First-principles data

crystal, case, theory, remark, result
isolated HCl molecule on an unsupported 1H-MoS2 monolayer containing a vacancy of one Mo together with all six of its S neighbours, -, rev-vdW-DF2 on r2SCAN+rVV10 geometries, r2SCAN+rVV10 missed its lab check on the few such cases measured; the molecule can also react with the sheet, energy of the physisorbed state relative to the separated adsorbate and surface -0.217 eV
clean InSb(110), "reaction GaCH3(g) → GaCH3* (adsorption of a growth species), 1.80 nm² cell", RPBE//r2SCAN+rVV10, not checked against measurements, E_ad (< 0 for a bound adsorbate) -0.92 eV
C(ads) on the Mo (100) facet, "C areal density 1.3 nm⁻², minimum-energy site", r2SCAN+rVV10 on rescaled rev-vdW-DF2 geometries, the same calculation in rev-vdW-DF2 missed its lab check on pure metals, reaction energy ΔE for CH4(g) + * → C* + 2 H2(g) (negative if exothermic) -0.09 eV
clean (110) surface of GaP, "reaction As2(g) → As2* (adsorption of a growth species), cell area 1.25 nm²", r2SCAN+rVV10, not checked against measurements, "adsorption energy, E_ads < 0 for a bound state -1.42 eV"